1. YPtBi (F-43m): LDA lowest optical phonon at the zone centre (negative if imaginary) 125.1 cm⁻¹
2. WSi₃O₈ (Pmm2): MACE-MPA-0 (machine-learned potential) lowest optical phonon at the zone centre (negative if imaginary) 100.3 cm⁻¹
3. BC₂N (Pmm2), -0.75% equibiaxial strain in (100): GGA-PBE lowest optical phonon at the zone centre (negative if imaginary) 702.4 cm⁻¹, mean electronic relative permittivity 5.721
4. Hg₂Zn₂SeTe₃ (Pm): SevenNet-0 (machine-learned potential) lowest optical phonon at the zone centre (negative if imaginary) 19.09 cm⁻¹
5. Ta₂SrNaO₆ (Cmmm): MACE-MPA-0 (machine-learned potential) lowest optical phonon at the zone centre (negative if imaginary) 68.42 cm⁻¹
6. Ge2Si (I-4m2): LDA lowest optical phonon at the zone centre (negative if imaginary) 79.97 cm⁻¹
7. Ta₃Al₃N₈ (R3̄m): PET-OMAD-S (machine-learned potential) lowest optical phonon at the zone centre (negative if imaginary) 95.34 cm⁻¹
8. Na₂O (Pn3̄m): r²SCAN lowest optical phonon at the zone centre (negative if imaginary) -43.42 cm⁻¹